ZB indium monophosphide, beryllium incorporated on the indium sublattice adjacent to a phosphorus-on-indium antisite (BeIn–PIn), defect charge of +1 / r²SCAN (remark: such values missed their lab check, which had only other elements; one k-point can split like atoms by about 0.3 eV) / initial-state ΔBE(P 2p) vs. defect-free crystal (single atom at r = 1.2 Å from defect center): 0.98 eV / initial-state ΔBE(P 2p) vs. defect-free crystal (single atom at r = 2.1 Å from defect center): 3.34 eV / initial-state ΔEB(P 2p) w.r.t. perfect crystal (avg. of 2 atoms at r = 3.0 Å from defect center, lower-valued of 2 site types at this r): 0.00 eV / initial-state P 2p core-level binding energy shift relative to the pristine crystal for an atom 3.0 Å from the defect center (higher value of 2 inequivalent site types at that distance): 1.08 eV / initial-state ΔBE(P 2p) vs. defect-free crystal (single atom at r = 3.1 Å from defect center): 1.08 eV / mean initial-state In 3d binding energy shift of 2 atoms at 3.4 Å from the defect centre, relative to the pristine crystal: 0.38 eV